Computed values

Calculations on the reaction Co(iPr-dad)2(g) + 2/3 Si3H8(g) → CoSi2(s) + 2 iPr-dad(g) + 8/3 H2(g) (iPr-dad: 1,4-diisopropyl-1,4-diazabutadiene) with ωB97M-V with measured sublimation enthalpies and rev-vdW-DF2's formation energy of the solid (remark: this method missed its lab check) yield a reaction enthalpy at 298 K of -1.52 eV.
Calculations on the reaction Ru(acac)2(CO)2(g) + AlCl3(g) + 7/2 H2(g) → RuAl(s) + CH3CCC(CH3)O(g) + CH3CHO(g) + CH3CCH(g) + 2 CO(g) + 3 HCl(g) + 2 H2O(g) (acac: acetylacetonate) with ωB97M(2) with measured sublimation enthalpies and rev-vdW-DF2's formation energy of the solid (remark: the same calculation in ωB97M-V missed its lab check) yield a reaction enthalpy at 298 K of 6.83 eV.
With ωB97M(2) with measured sublimation enthalpies and rev-vdW-DF2's formation energy of the solid, we obtain for the reaction TiCpCl3(g) + 7/6 Si3H8(g) → TiSi2(s) + 3/2 SiCl2(g) + 5/2 C2H2(g) + 14/3 H2(g) (remark: the same calculation in ωB97M-V missed its lab check) a reaction enthalpy at 298 K of 6.65 eV.
With ωB97M(2) with measured sublimation enthalpies and rev-vdW-DF2's formation energy of the solid, we obtain for the reaction MoO2Br2(g) + 3 SiCl4(g) + 8 H2(g) → MoSi2(s) + SiBr2(g) + 12 HCl(g) + 2 H2O(g) (remark: the same calculation in ωB97M-V missed its lab check) a reaction enthalpy at 298 K of 7.56 eV.
With ωB97M(2) with measured sublimation enthalpies, we obtain for the reaction Ni(CH2CHCH2)2(g) + 17/2 O2(g) → Ni(s) + 6 CO2(g) + 5 H2O(g) (remark: the same calculation in ωB97M-V missed its lab check) a reaction enthalpy at 298 K of -37.20 eV.
Calculations on Sc(N(CH₃)₂)3(g) + 3Al(C₂H₅)₃(g) = Al₃Sc(s) + 3CH₃NCH₂(g) + 9C₂H₄(g) + 6H₂(g) with CCSD(T) with measured sublimation enthalpies and rev-vdW-DF2's formation energy of the solid yield a reaction enthalpy at 298 K of 9.14 eV.
Calculations on the reaction of WF₆ gas with 3 HCOOH gas to form solid tungsten, 3 CO₂(g) and 6 HF(g) with ωB97M(2) with measured sublimation enthalpies (remark: the same calculation in ωB97M-V missed its lab check) yield a reaction enthalpy at 298 K of 1.76 eV.
Calculations on the net deposition reaction 5 Ti(N(CH₃)₂)4(gas) + 6 Si₂Cl₆(gas) = Ti₅Si₃(solid) + 9 SiCl₄(gas) + 20 CH₃NCH₂(gas) + 10 H₂(gas) with ωB97M(2) with measured sublimation enthalpies and rev-vdW-DF2's formation energy of the solid (remark: the same calculation in ωB97M-V missed its lab check) yield a reaction enthalpy at 298 K of 21.34 eV.
With ωB97M(2) with measured sublimation enthalpies, we obtain for the reaction Cu(P(CH3)3)Cp(g) + [Al(CH3)2Cl]2(g) → Cu(s) + AlCp(g) + Al(CH3)Cl2(g) + P(CH3)3(g) + 3 CH3(g) (remark: the same calculation in ωB97M-V missed its lab check) a reaction enthalpy at 298 K of 7.64 eV.
With ωB97M(2) with measured sublimation enthalpies and rev-vdW-DF2's formation energy of the solid, we obtain for the reaction 2 Ni(EtCp)2(g) + 9/2 [AlH(CH3)2]2(g) → Ni2Al3(s) + 6 Al(CH3)3(g) + 4 cyclo[C(CHCH3)CHCHCHCH](g) + 13/2 H2(g) (remark: the same calculation in ωB97M-V missed its lab check) a reaction enthalpy at 298 K of 4.76 eV.
Calculations on the reaction Co(iPr-amd)2(g) + 9/10 (CH3)3CNH2(g) → Co(s) + 9/10 CH3C(CH2)NH2(g) + 39/10 CH3CH2CH3(g) + 6/5 CHCNH2(g) + 14/5 HCN(g) (iPr-amd: N,N'-diisopropylacetamidinate) with ωB97M(2) with measured sublimation enthalpies (remark: the same calculation in ωB97M-V missed its lab check) yield a reaction enthalpy at 298 K of 5.35 eV.